With DFT-HSE06, we obtain for AgCuHgSnTe4 (I-4) a theoretical band gap of 0.29 eV.
Calculations on Zr8Co2RhCu (No. 21) with DFT-r2SCAN yield a theoretical band gap of 0.00 eV.
With DFT-r2SCAN, we obtain for Cu<sub>6</sub>Ti<sub>2</sub>Sc (R-3m) a theoretical band gap of 0.00 eV.
With DFT-HSE06, we obtain for Sn<sub>2</sub>AgSbSe<sub>4</sub> (P2/m) a theoretical band gap of 0.00 eV.